According to rev-vdW-DF2, atomic Mo bound to the oxygen-modified Mo(321) surface (16.2 O adatoms per nm²) (simulation cell of 1.11 nm² in the surface plane) has a shortest molybdenum-molybdenum bond from adsorbate to surface of 2.37 Å.